Calculated properties

[r2SCAN+rVV10] substitutional P at the S site in a freestanding 2H-WS2 monolayer under a compressive biaxial strain of 2% (remark: depends on the cell's size; a carrier spreads over the cell; not checked against measurements): formation energy when neutral (from black P and α-S) = 2.21 eV